Calculated properties

Crystal & System & Theory & Remark & Result \\
\hline
amorphous SiO2 with 4.1 OH per nm² & reaction O-H* + O-Ge(OH)3* → (O)2Ge(OH)2* + H2O (condensation; following O-H* + GeCl4 → O-GeCl3* + HCl and then O-GeCl3* + H2O → O-GeCl2(OH)* + HCl and then O-GeCl2(OH)* + H2O → O-GeCl(OH)2* + HCl and then O-GeCl(OH)2* + H2O → O-Ge(OH)3* + HCl; the grafted Ge is bonded to one O of the surface), 1.45 nm² cell & HSE06-D3(BJ)//r2SCAN+rVV10 with a CCSD(T) cluster correction & not checked against measurements; one patch of a glass that a learned potential made & barrier height ΔE‡ 0.75 eV \\
4H-silicon carbide & complex of magnesium incorporated on the silicon sublattice and vanadium incorporated on the silicon sublattice, 4H polytype, charge 0, spin 1/2, on the hexagonal site of Si and the quasi-cubic site of Si, about C1 symmetry, nucleus: V with 4 C at 1.82 to 1.94 Å, part of the defect, 4.98 Å from the atom with the most spin & HSE06 & transition-metal guests' couplings missed their lab check & ⁵¹V HFC tensor eigenvalue with the smallest absolute value 0.65 MHz; principal ⁵¹V hyperfine coupling constant of intermediate magnitude 1.99 MHz; strongest principal component of the vanadium-51 hyperfine coupling 3.31 MHz; core-polarization contribution to the isotropic ⁵¹V hyperfine coupling constant -0.31 MHz \\